{"compound": "α-quartz GeO2", "space_group": "P3121", "system": "+4.5% shear strain between [1-100] and [11-20]", "method": "DFT (r2SCAN)", "strain energy per atom [meV atom⁻¹]": 1.672, "τ [GPa]": 0.880}
{"compound": "GaAl₆N₃As₄", "space_group": "C2/m", "method": "PET-OMat-S (machine-learned potential)", "remark": "without LO-TO splitting", "highest Γ-point phonon frequency [cm-1]": 802}
{"compound": "Ge₉C", "space_group": "R3m", "method": "DFT (r2SCAN)", "crystal density [g/cc]": 5.339, "mean distance to the closest neighbouring atom [Å]": 2.314, "a-axis lattice constant [Å]": 3.884, "c lattice constant [Å]": 47.56, "mean distance between the Ge site and its first-shell neighbors [Å]": 2.395}
{"compound": "TiVSn₂O₈", "space_group": "Immm", "method": "mBEEF", "E_f [eV atom⁻¹]": -2.39}